AlAgGeO₄ (I4̄), under biaxial strain of +1.2% in the (001) plane
functional: CHGNet 0.3.0 (machine-learned potential)
strain energy: 0.736 meV atom⁻¹
average in-plane stress (tensile positive): 0.640 GPa

ordered LaP₀.₂Sb₀.₈ (I4/mmm), under biaxial strain of +3.6% in the (001) plane
functional: GAM
strain energy: 22.53 meV atom⁻¹
average in-plane stress (tensile positive): 3.124 GPa

HgCdZn₃SeTe₄ (Pm), -3% strain applied along the [010] axis
functional: GGA-PBEsol
strain energy: 3.875 meV atom⁻¹
uniaxial stress σ (positive in tension): -1.478 GPa

NiCo₄ (Immm), under biaxial strain of +1% in the (100) plane
functional: EAM (force field)
strain energy: 2.667 meV atom⁻¹
average in-plane stress (tensile positive): 3.720 GPa

GaAl2P3 (Cc), -1% uniaxial strain along [100]
functional: GFN1-xTB (tight binding)
strain energy: 0.638 meV atom⁻¹
uniaxial stress σ (positive in tension): -0.978 GPa

ordered Sr₀.₅Ca₀.₅O (R3̄m), under biaxial strain of +2% in the (0001) plane
functional: PET-OMat-S+D3(BJ) (machine-learned potential)
strain energy: 7.507 meV atom⁻¹
average in-plane stress (tensile positive): 3.814 GPa

Pb₄SSe₂Te (F222), under biaxial strain of -1.5% in the (110) plane
functional: PET-OMAD-S (machine-learned potential)
strain energy: 3.577 meV atom⁻¹
average in-plane stress (tensile positive): -1.338 GPa

beta-indium monoselenide, -1% strain applied along the [0001] axis
functional: r²SCAN+D3(BJ)
strain energy: 0.293 meV atom⁻¹
uniaxial stress σ (positive in tension): -0.325 GPa

Ge₂Sb₄SeTe₇ (Pm), +2.25% [010]/[001] shear strain
functional: r²SCAN+rVV10
strain energy: 0.833 meV atom⁻¹
shear component of the stress tensor: 0.376 GPa

Al₂Au₅Ca₂ (P4/mmm), biaxially strained by +1% in the (100) plane, cell otherwise fixed
functional: BLYP
strain energy: 1.661 meV atom⁻¹
average in-plane stress (tensile positive): 1.215 GPa

Ga₅Co₄Rh (P4/mmm), -0.5% strain applied along the [001] axis
functional: SevenNet-l3i5 (machine-learned potential)
strain energy: 0.081 meV atom⁻¹
uniaxial stress σ (positive in tension): -0.422 GPa

bct indium, +3% [001] uniaxial strain, lateral dimensions fixed
functional: TM
remark: doubtful: the k-mesh, or the interpolation on it, may be too coarse
strain energy: 5.467 meV atom⁻¹
uniaxial stress σ (positive in tension): 1.952 GPa